Computed values

At the r2SCAN+rVV10 level, Ru(EtCp)2 adsorbed on bare cubic TaN(100), distorted (undissociated, 0.65 molecules/nm²) (remark: the thin slab distorts; the surface is metastable, as it has a lower form) shows a shortest bond length between an H atom of the adsorbate and an Ta atom of the surface of 2.38 angstrom, a largest C-H bond length change upon adsorption of 0.015 angstrom and a largest-magnitude change in C-C bond length on adsorption (signed) of 0.010 angstrom.